DFT results

Formula; Symmetry; System; Functional; Result; measured
trigonal Al6P2AsSb3; #156; biaxial ε∥ = -3%, (11-20) plane; r2SCAN+D3(BJ); volume 23.9 Å³ per atom; -
SrAu2Al; R-3m; on the lattice of SrPt2Al; PBEsol; "density of states within about 0.2 eV of the Fermi level 0.488 states/eV per atom; mean Fermi velocity 7.114 10⁵ m/s; Drude plasma energy (mean over directions) 6.264 eV; Drude plasma energy (in the basal plane) 7.316 eV; resistivity times mean free path, ρλ (mean over directions) 10.83 10⁻¹⁶ Ω m²; resistivity times mean free path, ρλ (in the basal plane) 8.183 10⁻¹⁶ Ω m²"; -
LiNbO3-type ZnSnO3; -; under uniaxial strain of +4.5% in the [1-100] direction; r2SCAN; static dielectric constant 17.5; -
LaZn2AlGe; Imm2; -; PET-MAD-S 1.6 (machine-learned potential); formation energy -0.55 eV per atom; -
orthorhombic K2GeClBr3; #71; -; r2SCAN; volume 33.4 Å³ per atom; -
monoclinic Cs3RbHFBr2; #6; -; PBEsol; volume 35.2 Å³ per atom; -
orthorhombic Ta6Ni3Pt; #38; -; PET-OMat-S (machine-learned potential); bulk modulus 197 GPa; -
monoclinic LuInSi2O7; #5; -; MGGAC; calculated band gap 4.60 eV; -
Si3GeS8; P1; -; HSE06+D3(BJ); "hole mass (harmonic mean over directions) 1.350 m_e; highest zone-centre vibration of the computed cell 609.6 cm⁻¹; energy of mixing from SiS2 and GeS2 in the P21/c structure 0.697 meV/atom"; -
tetragonal LaTi2CoPd; #107; -; PBEsol; volume 18.6 Å³ per atom; -
IrO2; P42/mnm; +3% uniaxial strain along [001]; r2SCAN; "lattice constant a 4.446 Å; lattice constant c 3.257 Å; density 11.57 g/cm³; mean distance to the nearest neighbour 1.957 Å; shortest distance from Ir to its first shell of neighbours 1.957 Å; longest distance from Ir to its first shell of neighbours 2.015 Å"; "unstrained IrO2 (rutile, P42/mnm): a = 4.49, c = 3.14 Å; unstrained IrO2 (tetragonal, P42/mnm): density = 11.66 g/cm³"
monoclinic GaAlInBP4; #6; -; LDA; calculated band gap 0.40 eV; -